## monoclinic HfO2, O_{i}-Ti_{Hf} complex, charge +1, spin 1/2, about C1 symmetry, nucleus: Hf with 8 O at 2.04 to 2.75 Å, 2.75 Å from the atom with the most spin
DD-PBE0 on HSE06 geometries results
N↑ − N↓ in the atom's Voronoi cell: -0.003 electrons

## 4H-SiC, Nb_{Si} defect, 4H polytype, charge -1, spin 1, on the quasi-cubic site of Si, about C3v symmetry, nucleus: Si with 4 C at 1.84 to 1.92 Å, 2.9 Å from the atom with the most spin, mean of 3 alike
hybrid DFT (HSE06) results
N↑ − N↓ in the atom's Voronoi cell: 0.036 electrons
Ns↑ − Ns↓ in the atom's PAW sphere: 0.005 electrons
integrated d spin density inside the atomic PAW sphere: 0.009 electrons

## HfZrO4 in Pc, Al on Zr's site next to Y on Zr's site, polar orthorhombic phase, Hf and Zr in alternate (001) planes, charge -1, spin 1/2, about C1 symmetry, nucleus: Y with 8 O at 2.14 to 3.04 Å, part of the defect, 2.58 Å from the atom with the most spin
r2SCAN on HSE06 geometries results
remark: this charge is never the stable one
N↑ − N↓ in the atom's Voronoi cell: 0.000 electrons

## B1 MgO, V_{Mg}-F_{O} complex, charge 0, spin 1/2, about C4v symmetry, nucleus: F with 5 Mg at 2.07 to 2.18 Å, part of the defect, 4.31 Å from the atom with the most spin
PBEsol on HSE06 geometries results
remark: HSE06, which gave the structure, may spread the hole too far
N↑ − N↓ in the atom's Voronoi cell: 0.000 electrons

## zinc-blende GaP in F-43m, Pt_{Ga} defect, charge -2, spin 1/2, about Cs symmetry, nucleus: P with 1 Pt at 2.32 Å and 3 Ga at 2.33 to 2.34 Å, 2.32 Å from the atom with the most spin
DD-PBE0 on HSE06 geometries results
N↑ − N↓ in the atom's Voronoi cell: 0.189 electrons

## sinoite (Si2N2O), Cr_{Si} defect, charge -1, spin 3/2, about C1 symmetry, nucleus: Si with 1 O at 1.63 Å and 3 N at 1.68 to 1.73 Å, 3.08 Å from the atom with the most spin
DD-PBE0 on HSE06 geometries results
N↑ − N↓ in the atom's Voronoi cell: 0.006 electrons

## zinc-blende GaAs in F-43m, Sn on Ga's site next to interstitial H, charge +1, spin 1/2, about C3v symmetry, nucleus: Ga with 4 As at 2.44 to 2.48 Å and 1 H at 2.74 Å, 4.1 Å from the atom with the most spin, mean of 3 alike
r2SCAN on HSE06 geometries results
remark: this charge is never the stable one
N↑ − N↓ in the atom's Voronoi cell: 0.013 electrons

## wurtzite GaN in P63mc, interstitial Ir, charge 0, spin 1/2, about Cs symmetry, nucleus: Ir with 3 N at 1.99 to 2.44 Å and 5 Ga at 2.21 to 2.58 Å, part of the defect and with the most spin
hybrid DFT (HSE06) results
N↑ − N↓ in the atom's Voronoi cell: 0.515 electrons
Ns↑ − Ns↓ in the atom's PAW sphere: 0.035 electrons
local p-channel spin population (PAW-sphere projection): 0.007 electrons
integrated d spin density inside the atomic PAW sphere: 0.500 electrons

## zinc-blende SiGe in F-43m, Ag on Si's site, an ordered alloy, charge 0, spin 1/2, about Cs symmetry, nucleus: Si with 4 Ge at 2.40 to 2.42 Å, 2.4 Å from the atom with the most spin, mean of 2 alike
PBEsol on HSE06 geometries results
remark: not the lowest state that a search found; not HSE06's ground state; may be spin-contaminated; sensitive to the k-mesh
N↑ − N↓ in the atom's Voronoi cell: 0.004 electrons

## diamond cubic Si in Fd-3m, Pt on Si's site next to interstitial Na, charge 0, spin 1/2, about C1 symmetry, nucleus: Si with 4 Si at 2.33 to 2.36 Å, 3.96 Å from the atom with the most spin
DD-PBE0 on HSE06 geometries results
remark: the ground state is unsure
N↑ − N↓ in the atom's Voronoi cell: 0.033 electrons

## beta-Si3N4, Si_{N}-Hf_{Si} complex, charge 0, spin 1/2, on the N site with 3 Si at a mean 1.74 Å, about C1 symmetry, nucleus: Si with 4 N at 1.71 to 1.73 Å, 5.14 Å from the atom with the most spin
DD-PBE0 on HSE06 geometries results
N↑ − N↓ in the atom's Voronoi cell: 0.004 electrons

## wurtzite AlN, Y_{Al}-Y_{Al} complex, charge -1, spin 1/2, about Cs symmetry, nucleus: Al with 4 N at 1.86 to 1.94 Å, 3.08 Å from the atom with the most spin
DD-PBE0 on HSE06 geometries results
N↑ − N↓ in the atom's Voronoi cell: 0.140 electrons

## bixbyite In2O3, Zn_{In}-Sn_{In} complex, charge +1, spin 1/2, on the In site with 6 O at a mean 2.19 Å and the In site with 6 O at a mean 2.19 Å, about C1 symmetry, nucleus: Zn with 4 O at 2.01 to 2.15 Å, part of the defect, 2.63 Å from the atom with the most spin
r2SCAN on HSE06 geometries results
remark: a lower, rearranged state exists
N↑ − N↓ in the atom's Voronoi cell: 0.010 electrons

## alpha-Al2O3, Si_{Al}-Ca_{Al} complex, charge +1, spin 1/2, about C1 symmetry, nucleus: Si with 6 O at 1.80 to 1.84 Å, part of the defect, 5.28 Å from the atom with the most spin
hybrid DFT (HSE06) results
N↑ − N↓ in the atom's Voronoi cell: 0.000 electrons

## cubic Y2O3, Hf_{Y}-Al_{Y} complex, charge 0, spin 1/2, on the Y site with 6 O at a mean 2.28 Å and the Y site with 6 O at a mean 2.28 Å, about C1 symmetry, nucleus: Y with 6 O at 2.30 to 2.36 Å, 3.77 Å from the atom with the most spin
DD-PBE0 on HSE06 geometries results
N↑ − N↓ in the atom's Voronoi cell: 0.156 electrons

## baddeleyite (ZrO2), Co_{Zr} defect, charge +2, spin 5/2, about C1 symmetry, nucleus: Zr with 7 O at 2.02 to 2.28 Å, 3.93 Å from the atom with the most spin
DD-PBE0 on HSE06 geometries results
remark: a lower, rearranged state exists; the ground state is unsure
N↑ − N↓ in the atom's Voronoi cell: -0.021 electrons

## diamond (C), O_{C}-Be_{C} complex, charge +1, spin 1/2, about Cs symmetry, nucleus: C with 4 C at 1.53 to 1.55 Å, 4.02 Å from the atom with the most spin, mean of 2 alike
r2SCAN on HSE06 geometries results
N↑ − N↓ in the atom's Voronoi cell: 0.023 electrons

## α-quartz SiO2 in P3_221, Na_{i}-Ga_{Si} complex, charge +1, spin 1/2, about C1 symmetry, nucleus: Si with 4 O at 1.60 to 1.62 Å, 3.68 Å from the atom with the most spin
r2SCAN on HSE06 geometries results
remark: HSE06, which gave the structure, may spread the hole too far
N↑ − N↓ in the atom's Voronoi cell: -0.001 electrons

## rutile TiO2 in P42/mnm, Pt on Ti's site, charge +2, spin 1, about C1 symmetry, nucleus: Pt with 6 O at 1.91 to 1.97 Å, part of the defect, 1.91 Å from the atom with the most spin
hybrid DFT (HSE06) results
N↑ − N↓ in the atom's Voronoi cell: 0.455 electrons
Ns↑ − Ns↓ in the atom's PAW sphere: -0.001 electrons
local p-channel spin population (PAW-sphere projection): -0.001 electrons
integrated d spin density inside the atomic PAW sphere: 0.453 electrons

## hafnon (HfSiO4), Y_{Hf}-Si_{Hf} complex, charge 0, spin 1/2, about Cs symmetry, nucleus: Y with 8 O at 2.20 to 2.50 Å, part of the defect, 2.5 Å from the atom with the most spin
hybrid DFT (HSE06) results
remark: a lower, rearranged state exists
N↑ − N↓ in the atom's Voronoi cell: -0.005 electrons
Ns↑ − Ns↓ in the atom's PAW sphere: -0.001 electrons
local p-channel spin population (PAW-sphere projection): -0.003 electrons
integrated d spin density inside the atomic PAW sphere: -0.005 electrons

## hexagonal La2O3 in P-3m1, Zr on La's site next to a vacancy of O, charge +2, spin 1/2, on the O site with 4 La at a mean 2.39 Å, about C3v symmetry, nucleus: La with 7 O at 2.35 to 2.79 Å, 3.72 Å from the atom with the most spin
DD-PBE0 on HSE06 geometries results
N↑ − N↓ in the atom's Voronoi cell: 0.030 electrons

## α-Ge, N_{Ge}-In_{Ge} complex, at the measured lattice, charge -1, spin 1/2, about C3v symmetry, nucleus: In with 1 N at 2.32 Å and 3 Ge at 2.60 Å, part of the defect, 3.46 Å from the atom with the most spin
hybrid DFT (HSE06) results
remark: the cell is far too small for this state; sensitive to the k-mesh
N↑ − N↓ in the atom's Voronoi cell: 0.025 electrons
local p-channel spin population (PAW-sphere projection): 0.017 electrons

## rutile SnO2, Ta_{Sn}-Ga_{Sn} complex, charge +1, spin 1/2, about Cs symmetry, nucleus: Sn with 6 O at 2.00 to 2.19 Å, 2.19 Å from the atom with the most spin
r2SCAN on HSE06 geometries results
N↑ − N↓ in the atom's Voronoi cell: -0.007 electrons